| crystal | symmetry | case | theory | workfunction [eV] |
|---|---|---|---|---|
| (0001) Ag3Cd surface | No. 194 | 7.1 Å thick film | DFT-PBEsol | 4.50 |